Simulation summary

AuC2Hf4Si (P-6m2) by PET-MAD-S 1.6 (machine-learned potential) (remark: without LO-TO splitting) => maximum zone-center phonon frequency (no LO-TO splitting) 562 cm⁻¹